Computed values

With anisotropic Eliashberg theory in r2SCAN, we obtain for Sc3Mg2In (space group P-3m1) a T$_c$ (anisotropic Eliashberg, r2SCAN) of 0.0 K.
With anisotropic Eliashberg theory in r2SCAN, we obtain for BaRh2H7 (space group Cmmm) a T$_c$ (anisotropic Eliashberg, r2SCAN) of 2.2 K.
With anisotropic Eliashberg theory in r2SCAN, we obtain for H$_6$NaPt$_2$Sr (space group P4/mmm) a T$_c$ (anisotropic Eliashberg, r2SCAN) of 15.7 K.
Calculations on Nb6AlTe (space group F4132) with anisotropic Eliashberg theory in r2SCAN yield a T$_c$ (anisotropic Eliashberg, r2SCAN) of 12.4 K.
With anisotropic Eliashberg theory in r2SCAN, we obtain for Pt4PbSb3 (space group Imm2) a T$_c$ (anisotropic Eliashberg, r2SCAN) of 1.5 K.
With anisotropic Eliashberg theory in r2SCAN, we obtain for BaRa$_4$ (space group I4/m) a T$_c$ (anisotropic Eliashberg, r2SCAN) of 0.0 K.
Calculations on YRuH3 (space group Cmcm) with anisotropic Eliashberg theory in r2SCAN yield a T$_c$ (anisotropic Eliashberg, r2SCAN) of 8.0 K.
Calculations on Hf3Si2 (space group P4/mbm) with anisotropic Eliashberg theory in r2SCAN yield a T$_c$ (anisotropic Eliashberg, r2SCAN) of 0.4 K.
Calculations on YMgRh4 (space group P63mc) with anisotropic Eliashberg theory in r2SCAN yield a T$_c$ (anisotropic Eliashberg, r2SCAN) of 0.0 K.
Calculations on Ge$_2$Pd$_2$Th (space group I4/mmm) with anisotropic Eliashberg theory in r2SCAN yield a T$_c$ (anisotropic Eliashberg, r2SCAN) of 0.9 K.
With anisotropic Eliashberg theory in r2SCAN, we obtain for Al$_4$CuLaSi$_2$ (space group P4/mmm) a T$_c$ (anisotropic Eliashberg, r2SCAN) of 2.1 K.
With anisotropic Eliashberg theory in r2SCAN, we obtain for PdAu2 (space group C2/m) a T$_c$ (anisotropic Eliashberg, r2SCAN) of 0.0 K.
Calculations on Os$_2$TcZr$_3$ (space group Immm) with anisotropic Eliashberg theory in r2SCAN yield a T$_c$ (anisotropic Eliashberg, r2SCAN) of 0.0 K.
Calculations on Pb$_3$SeZr$_5$ (space group P6$_3$/mcm) with anisotropic Eliashberg theory in r2SCAN yield a T$_c$ (anisotropic Eliashberg, r2SCAN) of 0.0 K.
Calculations on H$_3$NaPd (space group Pm$\bar{3}$m) with anisotropic Eliashberg theory in r2SCAN yield a T$_c$ (anisotropic Eliashberg, r2SCAN) of 0.3 K.
With anisotropic Eliashberg theory in r2SCAN, we obtain for LaPb$_2$Tl (space group P4/mmm) a T$_c$ (anisotropic Eliashberg, r2SCAN) of 0.1 K.